Computed values

FeAuNi (I4mm) / DFT (r2SCAN) / net magnetization 1.27 μB per atom